Computed values

Ta3Cr in P4/mmm was studied in PET-OMat-S (machine-learned potential), where its formation enthalpy equals 0.01 eV/atom.
Au2Ag6Sb in Immm, orthorhombic was studied in HSE06 (remark: doubtful: it includes the strain energy of another functional's geometry), where its formation enthalpy equals -0.01 eV/atom.